Calculated properties

PET-MAD-S 1.6+D3(BJ) (machine-learned potential) run on SnPtS4 (P2/m) finished: G_H = 29.10 GPa, polycrystalline Young's modulus (Hill) = 72.04 GPa, Hill-averaged Poisson ratio = 0.238
PET-OMat-S (machine-learned potential) run on FeCu₄Al₅ (No. 123) finished: G_H = 43.35 GPa, polycrystalline Young's modulus (Hill) = 116.8 GPa, C11 = 168.4 GPa, C12 = 112.9 GPa, C13 = 117.4 GPa, C33 = 131.1 GPa
MACE-MPA-0 (machine-learned potential) run on Li₄TaBiNb₂O₁₂ (No. 146) finished: G_H = 63.06 GPa, polycrystalline Young's modulus (Hill) = 156.2 GPa, C11 = 178.6 GPa, C12 = 52.93 GPa, C13 = 58.58 GPa, C33 = 198.7 GPa
GGA-PBE run on Li₂ZnCdAs₂ (No. 115) finished: G_H = 34.00 GPa, polycrystalline Young's modulus (Hill) = 83.43 GPa, formation energy referenced to the F4̄3m phases of LiCdAs and LiZnAs = 7.246 meV atom⁻¹, Hill-averaged Poisson ratio = 0.227, v_L (polycrystal) = 4.445 km/s, isotropic aggregate V_S = 2.641 km/s
MACE-MPA-0 (machine-learned potential) run on Al₄SbAs₃ (No. 215) finished: G_H = 30.44 GPa, polycrystalline Young's modulus (Hill) = 79.80 GPa, maximum phonon frequency at Γ (simulation cell) = 328.0 1/cm, formation energy referenced to the F4̄3m phases of AlAs and AlSb = 27.98 meV atom⁻¹, Hill-averaged Poisson ratio = 0.311, hardness (Vickers, empirical estimate) = 4.596 GPa
PET-OMat-S (machine-learned potential) run on Sn₅Si₃Ge₂ (No. 160) finished: G_H = 24.62 GPa, polycrystalline Young's modulus (Hill) = 62.56 GPa, C11 = 75.69 GPa, C12 = 25.85 GPa, C13 = 28.66 GPa, C33 = 94.01 GPa
GGA-PBEsol run on CsKSe (No. 216) finished: G_H = 5.18 GPa, polycrystalline Young's modulus (Hill) = 13.98 GPa, C11 = 25.99 GPa, C12 = 10.08 GPa, C44 = 3.86 GPa
vdW-DF2 run on MgZnO₂ (No. 156) finished: G_H = 48.26 GPa, polycrystalline Young's modulus (Hill) = 126.9 GPa, C11 = 177.0 GPa, C12 = 84.79 GPa, C13 = 80.86 GPa, C33 = 178.9 GPa
PET-MAD-S 1.6 (machine-learned potential) run on Zr₂SnPtS₈ (No. 12) finished: G_H = 25.68 GPa, polycrystalline Young's modulus (Hill) = 64.54 GPa, maximum phonon frequency at Γ (simulation cell) = 348.9 1/cm
PET-OMAD-S (machine-learned potential) run on GeSi₂C₂Sn (No. 8) finished: G_H = 71.99 GPa, polycrystalline Young's modulus (Hill) = 182.3 GPa, Hill-averaged Poisson ratio = 0.266, hardness (Vickers, empirical estimate) = 10.87 GPa, v_L (polycrystal) = 6.718 km/s, isotropic aggregate V_S = 3.791 km/s
EAM (force field) run on Fe2Co2Ni3Pt (I4mm) finished: G_H = 56.10 GPa, polycrystalline Young's modulus (Hill) = 151.8 GPa, maximum phonon frequency at Γ (simulation cell) = 304.9 1/cm
PET-OMat-S (machine-learned potential) run on In4AlB3Sb4As4 (Imm2) finished: G_H = 21.22 GPa, polycrystalline Young's modulus (Hill) = 56.57 GPa, maximum phonon frequency at Γ (simulation cell) = 530.1 1/cm